[r²SCAN] TiN, biaxial ε∥ = +2%, (111) plane (remark: without LO-TO splitting): highest optical phonon frequency at Γ = 502 cm^-1
[HSE06] CaAgP [P63/mmc]: computed energy band gap = 0.9 eV
[HSE06] Ca2EuLa3Zn3In3 [Imm2]: net magnetic moment μ = 0.6 μB per atom
[HSE06] Ta6As5P [P-62m]: C33 = 412.8 GPa, C44 = 202.4 GPa, polycrystalline Poisson's ratio ν (Hill average) = 0.240, longitudinal sound velocity vl (polycrystalline) = 5.436 km s⁻¹, transverse wave speed cT in a polycrystalline solid = 3.177 km s⁻¹, Debye temperature derived from elastic moduli = 408.6 K
[r²SCAN] SnSi3 [P-6m2], -0.5% uniaxial strain along [0001] (remark: without LO-TO splitting): highest optical phonon frequency at Γ = 471 cm^-1
[HSE06] Li3InMn4Sn4 [I4mm]: cell volume per atom = 22 Å³ per atom
[PBEsol] AuCuGa2O4 [P-6m2]: C33 = 476.0 GPa, C44 = 29.81 GPa, polycrystalline Poisson's ratio ν (Hill average) = 0.342, longitudinal sound velocity vl (polycrystalline) = 5.472 km s⁻¹, transverse wave speed cT in a polycrystalline solid = 2.679 km s⁻¹, Debye temperature derived from elastic moduli = 397.8 K
[HSE06] GeSn2Te3 [P-3m1]: formation energy from the elements = -0.2 eV/atom